crystal  system  functional  average Be–As bond length (3 bonds of the defect Be, 64-site supercell, single k-point) [Å]
cubic AlAs  Va_As-Be_Al complex, charge state 0, C_3v symmetry  HSE06 at r2SCAN's lattice  2.215